First-principles data

Formula & System & Method & Remark & Result \\
\hline
the reaction Al(C2H5)* + H* → Al* + C2H6* on Al/Ir-terminated IrAl(110) & - & optB88-vdW//rev-vdW-DF2 & this method puts whole depositions too far uphill & energy change of the surface reaction, each species adsorbed on its own 0.74 eV \\
methylated amorphous SiO2 with 2.8 Si-CH3/nm² and 1.4 OH/nm² (model of SiOCH) & reaction OH* + HexSH → C6H13S* + H2O (HexSH = hexanethiol), 1.45 nm² cell & HSE06-D3(BJ)//r²SCAN+rVV10 & not checked against measurements; one patch of a glass that a learned potential made; the slab may have a lower form & final-state energy with products adsorbed, relative to reactants at infinite separation -0.23 eV; reaction energy from the separated reactants to the separated products 0.11 eV; gaseous product desorption energy 0.35 eV \\
Si0.5Ge0.5(100)-(2×1), with one H on each dimer atom & etch step (*Si)GeH3 + H(g) → *Si• + GeH4(g) (H• breaking the last Ge-Si back bond, from the Ge side; once the site has reacted with 2 H2), at a site where one Ge atom starts bonded to H at 1.53, H at 1.53, H at 1.54, Si at 2.39 Å, 1.22 nm² cell & HSE06-D3(BJ)//r²SCAN+rVV10 with a ωB97M-V cluster correction & not checked against measurements; one random arrangement of the alloy & energy of reaction from the isolated reactants to the adsorbed products, without desorption -1.39 eV \\
Ru(C2H5)(a) → Ru(CH3CH)(a) + H(a) on the Ru(10-15) facet & - & optB88-vdW//rev-vdW-DF2 & this method puts whole depositions too far uphill & energy change of the surface reaction, each species adsorbed on its own -0.26 eV \\
a-HfO2 with a surface OH coverage of 6.7 per nm² & reaction O-H* + Ru(EtCp)2 → O-Ru(EtCp)* + EtCpH (Ru(EtCp)2 = bis(ethylcyclopentadienyl)ruthenium) at a full inhibitor layer of acetylacetone (enol) (bound by Hacac + OH* → C5H7O2* + H2O; 3.3 per nm²), less one molecule per cell,, 1.19 nm² cell & optB88-vdW//r²SCAN+rVV10 & not checked against measurements; one patch of a glass that a learned potential made; the separated products may be too high & reaction energy from the separated reactants to the separated products 1.02 eV \\
clean GaN(0001) with N adatoms, strained by +3.0% in its plane & reaction 2 N (adatoms) → N2(g) (desorption of a group V dimer) at two adatoms in neighbouring hollows (bare N and bare N), not counting the cost of moving one adatom there from the 2×2 pattern, 1.11 nm² cell & rev-vdW-DF2//r²SCAN+rVV10 & not checked against measurements; the surface rearranged as it relaxed & net reaction energy to the desorbed, separated products -0.61 eV \\
clean Mo(110) & reaction toluidine → C7H8N* + H* (by C-H scission; toluidine = p-toluidine), 1.12 nm² cell & RPBE//r²SCAN+rVV10 & not checked against measurements & reaction energy from the separated reactants to the adsorbed products, with the surface annealed -1.63 eV \\
hydroxylated m-ZrO2(-111) with 4.5 × 10¹⁴ bridging OH/cm² & reaction O-H* + Ru(EtCp)2 → O-Ru(EtCp)* + EtCpH (Ru(EtCp)2 = bis(ethylcyclopentadienyl)ruthenium) at a full inhibitor layer of butanal (bound by butanal + H* → C4H9O*; 3.0 per nm²), less one molecule per cell,, 1.33 nm² cell & optB88-vdW//r²SCAN+rVV10 & not checked against measurements; the separated products may be too high & reaction energy from the separated reactants to the separated products 1.19 eV \\